orthorhombic YRhGa (space group No. 62) by r2SCAN meta-GGA -> DOS within ~0.4 eV of E<sub>F</sub> 0.563 states/eV per atom
monoclinic Zr<sub>5</sub>S<sub>8</sub> (space group No. 12) by OFR2 -> DOS within ~0.4 eV of E<sub>F</sub> 0.430 states/eV per atom
Ta2N (space group P-31m), B substituting for N (site 2 of 2), 1 in 9 by r2SCAN+SOC -> DOS within ~0.4 eV of E<sub>F</sub> 0.297 states/eV per atom
In4Au3SnBi (space group P3m1), Pb substituting for In (site 2 of 4), 1 in 16 by HSE06 hybrid DFT -> DOS within ~0.4 eV of E<sub>F</sub> 0.313 states/eV per atom
NbV3O8 (space group Cm), Fe substituting for V (site 2 of 3), 16.7% Fe by r2SCAN meta-GGA -> DOS within ~0.4 eV of E<sub>F</sub> 0.247 states/eV per atom, degree of spin polarisation around E<sub>F</sub> 34.74 %, net spin magnetization integrated over the cell 10.45 μ_B, maximum spin magnetic moment on a single atom 3.821 μ_B
trigonal MgAuP (space group No. 156), neutral Mg<sub>Au</sub> center (3-fold site), 24 atoms per supercell by MN15-L -> DOS within ~0.4 eV of E<sub>F</sub> 0.176 states/eV per atom
trigonal Sc<sub>9</sub>SbGe<sub>6</sub> (space group No. 162), dopants far apart by HSE06 hybrid DFT -> DOS within ~0.4 eV of E<sub>F</sub> 0.460 states/eV per atom
Mo3ReS7Te (space group Pm) by DFT-LDA -> DOS within ~0.4 eV of E<sub>F</sub> 0.307 states/eV per atom, maximum spin magnetic moment on a single atom 0.001 μ_B
BaCuCrAs2 (space group I-4m2, No. 119), neutral Cr-on-As antisite defect (Cr(As)), 25-atom host supercell by DFT (PBEsol) (remark: doubtful) -> DOS within ~0.4 eV of E<sub>F</sub> 0.544 states/eV per atom, degree of spin polarisation around E<sub>F</sub> 56.68 %, net spin magnetization integrated over the cell 11.05 μ_B, maximum spin magnetic moment on a single atom 2.822 μ_B
triclinic In<sub>8</sub>As<sub>3</sub>Sb<sub>5</sub> (space group No. 2), Te<sub>Sb</sub> center (site 3 of 3), doped with 20% tellurium by HISS+SOC -> DOS within ~0.4 eV of E<sub>F</sub> 0.369 states/eV per atom
monoclinic Nb<sub>2</sub>B<sub>3</sub> (space group No. 15), Ti<sub>Nb</sub> center (12-fold site), 1 out of 20 by SOGGA -> DOS within ~0.4 eV of E<sub>F</sub> 0.285 states/eV per atom
Ag2CuAl (space group P2/m), neutral C interstitial, 32-atom cell by MS-B86bl -> DOS within ~0.4 eV of E<sub>F</sub> 0.274 states/eV per atom